As substituting for S (site 3 of 3) in ZrPtS3Te [P3m1] (8.33% As) was studied in HSE06, where its calculated gap between filled and empty levels equals 0.000 eV.
CdHg3Te4 [P-4m2] was studied in LDA, where its calculated gap between filled and empty levels equals 0.000 eV.
Within optPBE-vdW, Sr₆Cd₄GeP₇ [C2/m] (near pair) is found to have a calculated gap between filled and empty levels of 0.000 eV.
Na substituting for In in CdIn2O4 [I41/amd] (1 in 8) was studied in r2SCAN0, where its calculated gap between filled and empty levels equals 1.754 eV, its net spin moment of the cell equals 2 μB and its largest spin moment on one atom equals 0.500 μB.
K₂GeCl₆ [I4/m] was studied in LDA, where its calculated gap between filled and empty levels equals 1.830 eV.
Ag substituting for Ru (site 1 of 3) in Ru2Ge3 [P-4c2] (1 in 16) was studied in N12, where its calculated gap between filled and empty levels equals 0.000 eV.
Within HSE06, a S_As center (site 3 of 4) in InAl₂As₂Sb [P3m1] (1/12 substitution) is found to have a calculated gap between filled and empty levels of 0.000 eV.
Within HSE06, N substituting for O (4-fold site) in KSbP2O8 [R-3] (1 in 32) is found to have a calculated gap between filled and empty levels of 2.095 eV, a net spin moment of the cell of 1 μB and a largest spin moment on one atom of 0.562 μB.
A neutral Al vacancy in PuAl2 [Fd-3m] (24-atom cell) was studied in PBEsol, where its calculated gap between filled and empty levels equals 0.000 eV.
Within r2SCAN0, a V_N× center (site 1 of 4) in ordered Ga₀.₅Al₂.₅N₂P [P3m1] (36 atoms per supercell) is found to have a calculated gap between filled and empty levels of 0.000 eV.
Within PBEsol, an Au_Hg center (site 2 of 2) in Hg₂GeTe₄ [I4̄] (1/10 substitution) is found to have a calculated gap between filled and empty levels of 0.000 eV.
Within r2SCAN, a Moᵢ× center in ordered W₀.₅Mo₀.₅S₀.₂₅Te₁.₇₅ [P1] (24 atoms per supercell) (remark: doubtful: the moment doesn't fit the electron count, so bands are partly filled on this k-mesh) is found to have a calculated gap between filled and empty levels of 0.000 eV.
A V_P× center (site 2 of 3) in gallium aluminum phosphide GaAl₅P₆ [P4̄m2] (48 atoms per supercell) was studied in HSE06, where its calculated gap between filled and empty levels equals 0.000 eV and its largest spin moment on one atom equals 0.051 μB.
Within HSE06, a V_Se× center in Cu₂GeSeTe₂ [Cmc2₁] (36 atoms per supercell) is found to have a calculated gap between filled and empty levels of 0.000 eV.
A Bi_S center (site 1 of 4) in 8H-ZnS (1/32 substitution) was studied in HSE06, where its calculated gap between filled and empty levels equals 0.000 eV.
A Ge_N center in Hf₂N₂Se [P6₃/mmc] (1/16 substitution) was studied in PBEsol, where its calculated gap between filled and empty levels equals 0.000 eV.